Computed values

- amorphous InGaZnO4 quenched at 270 K/ps, O atom (neighbours Ga at 1.82 Å (which has 4 O), In at 2.14 Å (5 O), In at 2.20 Å (6 O)), defect-free quenched configuration #4: r2SCAN ΔSCF (remark: not checked against measurements; a learned potential made the glass) O 1s binding energy relative to the average for oxygen in the defect-free film -0.43 eV